Calculated properties

[PW6B95-D3(BJ) on a saddle from the learned potential OrbMol-v2] the gas-phase silylation MoCl4 + Si2H6 → Mo(SiH3)Cl3 + SiH3Cl (remark: not checked against measurements; DFT didn't confirm this saddle): transition-state electronic energy relative to the separated reactants (triplet path) = 81.9 kJ/mol
[a collision-limit estimate on CCSD(T)//PBE0-D3(BJ)] gas-phase reaction Hf(hmds)(OMe)3 → Hf(OMe)3 + hmds, hmds: bis(trimethylsilyl)amido (remark: not checked against measurements): upper bound on log10(k∞/s⁻¹) at 200 °C = -30.4, upper bound on log10(k∞/s⁻¹) at 300 °C = -21.2, upper bound on log10(k∞/s⁻¹) at 400 °C = -14.7
[transition-state theory on HSE06-D3(BJ)//r²SCAN+rVV10 with a CCSD(T) cluster correction] a-SiO₂ with 4.1 F atoms/nm², etch step (*O)2SiF2 + CF2(g) → (*O)SiF2-CF2-*O (CF2 inserting into the Si-O back bond), initial bond lengths of one Si at the site: Si–F 1.56, 1.58 Å and Si–O 1.60, 1.61 Å, 1.61 Å bond cleaved, 1.45 nm² cell (remark: r2SCAN+rVV10 missed its lab check on barriers; one patch of a glass that a learned potential made; one site of one small amorphous model; the surface is metastable, as it has a lower form): log10 of the elementary-step rate per free surface site in s⁻¹ from the gas at p = 1 Torr and T = 25 °C = -11.8, log10 of the elementary-step rate per free surface site in s⁻¹ from the gas at p = 1 Torr and T = 250 °C = -6.4, log10 of the elementary-step rate per free surface site in s⁻¹ from the gas at p = 1 Torr and T = 600 °C = -3.3, base-10 logarithm of the first-order rate constant in s⁻¹ for reaction of the adsorbed reactant at 25 °C = -3.7, base-10 logarithm of the first-order rate constant in s⁻¹ for reaction of the adsorbed reactant at 250 °C = 2.6
[DFT-HSE06] alpha-GaN, Ru_Ga defect, total spin moment of 1 μB in the +2 charge state and 0 μB in the +1 charge state: configuration coordinate displacement ΔQ for the +2/+1 transition = 1.05 amu^½ Å, maximum ionic displacement between the +2 and +1 charge states = 0.06 angstrom
[r²SCAN+rVV10] bare Cu(111), reaction WCl5 → WCl4* + Cl*, 0.88 nm² cell (remark: not checked against measurements): energy of the adsorbed products relative to the separated reactants = -3.07 eV
[DD-PBE0] O_i in a-Ga-Zn-O (Ga:Zn = 1:1), Fermi energy at the conduction band edge, ½O₂ reference, site relaxing to an O–O peroxide dimer in the 0 charge state, with Ga at 1.88 Å and Zn at 1.99 Å on one end, two Zn at 1.98 and 1.98 Å on the other (remark: a learned potential made the glass; not checked against measurements, and a related check on crystals missed; one site in one model): formation energy in charge state 0 = 0.97 eV, formation energy in charge state -2 = -2.05 eV
[r²SCAN+rVV10] (0001)-oriented α-phase Al₂O₃ (initially adsorbate-free) with 2 F substituted per O removed, at 2.9 O removed per nm², 1.37 nm² slab cell: back bonds broken per computational cell = 0.0
[ωB97M-V//r²SCAN+rVV10] adsorbate-free MgO(100), reaction Mg* + Hacac(g) → Mg(acac)* + H* (on O) at a top Mg atom (originally bonded to 5 O), 1.41 nm² slab cell (remark: not checked against measurements): reaction energy of ligand uptake = -1.48 eV
[HSE06 (partly with r²SCAN force constants) + T-matrix and Boltzmann transport] wurtzite InN (P63mc), Sb on In's site, charge +2, no free-carrier scattering, 1e20 defects/cm³ (remark: the same calculation in r2SCAN missed its lab check on dopants that give free carriers; the defect's scattering is probably a little low): average rate of phonon scattering by defects at 0.5 THz = 0.0051 ns⁻¹, average rate of phonon scattering by defects at 1 THz = 0.088 ns⁻¹, average rate of phonon scattering by defects at 1.5 THz = 0.47 ns⁻¹, average rate of phonon scattering by defects at 2 THz = 1.8 ns⁻¹, average rate of phonon scattering by defects at 3 THz = 20 ns⁻¹, average rate of phonon scattering by defects at 4 THz = 27 ns⁻¹
[ωB97M-V/SMD//B3LYP-D4 with 12 explicit outer waters] aqueous equilibrium [YF4(H2O)3]⁻ ⇌ [YF4(OH)(H2O)]²⁻ + H2O + H⁺ (remark: this method missed its lab check; the method's mean absolute error on like measurements is 1.6 log units): acid dissociation constant (pKa) at 25 °C = 11.5, standard Gibbs free energy of reaction at 25 °C = 65.5 kJ/mol
[r²SCAN ΔSCF on r²SCAN+rVV10 geometries] Si(100)-(2×1), with one F on each dimer atom, Cl atom (in Cl2HSi; bonded to Si; one of 2 alike) of reacted SiHCl3 (split into Cl2FHSi (with F from the slab, with no bond to the surface) and Cl (on Si)), coverage 0.85 per nm² (remark: not checked against measurements; other products may be lower): Cl 2p3/2 core-electron binding energy shift (ΔCEBE) relative to Cl bound to Si in an isolated SiHCl₃ molecule = -0.72 eV, initial-state contribution to the Cl 2p3/2 core-level shift relative to Cl bonded to Si in gas-phase SiHCl₃ = 0.23 eV, final-state contribution to the Cl 2p3/2 core-level shift relative to Cl bonded to Si in gas-phase SiHCl₃ = -0.95 eV
[harmonic transition-state theory on RPBE//rev-vdW-DF2] reaction step from Al(CH₃)₃F* and MoF₅* to Al(CH₃)₂F* and Mo(CH₃)F₅* on the Mo(110) facet (remark: the barrier may be far too high, as the path may not begin at the reactant's lowest pose; only an estimate, as no saddle converged; a reactant or product has no intact minimum): log10 of the forward rate constant in s⁻¹ at 200 °C, per site at unit coverages = -13.0, log10 of the forward rate constant in s⁻¹ at 300 °C, per site at unit coverages = -8.7, log10 of the forward rate constant in s⁻¹ at 400 °C, per site at unit coverages = -5.7